Crystal  Case  Method  Remark  Equilibrium trap charge state with EF at Ev of Si [e]  Stable defect charge at the n-type limit of the Si gap (EF = E_CBM) [e]
interstitial H in the SiO2/Si(110) interface region  d = 1.5 Å into Si from interface 1, 2-fold Si coordination for q = +1, 1-fold for q = -1  TASK  one site in one model; shallow levels aren't counted; its depth differs with its charge  1  -1